Simulation summary

## Ba₂PdAuAl₄ (space group Amm2, #38)
r²SCAN results
minimum Pd–Al interatomic distance: 2.55 Å
minimum Au–Al interatomic distance: 2.60 Å
minimum Ba–Pd interatomic distance: 3.32 Å
minimum Ba–Au interatomic distance: 3.38 Å

## Cu₆ZnSn (space group P6̄m2, #187)
r²SCAN results
C_abs/V of a small sphere in water (400–700 nm): 25 μm²/μm³
C_abs/V of a small sphere in water (700–1350 nm): 1.6 μm²/μm³

## SrPt₆Ga₁₂ (space group R3̄m, #166)
r²SCAN results
mean Sr Bader volume: 19.9 Å3
mean Pt Bader volume: 22.2 Å3
mean Ga Bader volume: 14.6 Å3

## Mn₂AsTe (space group P6̄m2, #187)
r²SCAN results
V/N: 21 A^3/atom

## NaCuRhCl₆ (space group C2/c, #15)
r²SCAN+U results
3d-projected electron count per Cu site in the occupied bands: 9.3
centroid of the occupied Cu 3d PDOS (E_VBM = 0): -3.91 eV
4d-projected electron count per Rh site in the occupied bands: 7.6
centroid of the occupied Rh 4d PDOS (E_VBM = 0): -2.15 eV
3p-projected electron count per Cl site in the occupied bands: 5.4
centroid of the occupied Cl 3p PDOS (E_VBM = 0): -2.71 eV

## TaNi₂Pt (space group Cmcm, #63)
r²SCAN results
enthalpy of formation: -0.5 eV per atom

## EuV2O6 (space group C2/m)
r²SCAN results
local magnetic moment on Eu: 6.32 Bohr magnetons
local magnetic moment on V: 0.22 Bohr magnetons

## Ba₃SnGe₂O₈ (space group P3̄m1, #164)
r²SCAN results
minimum Ge–O interatomic distance: 1.72 Å
minimum Sn–O interatomic distance: 2.39 Å
minimum Ba–O interatomic distance: 2.41 Å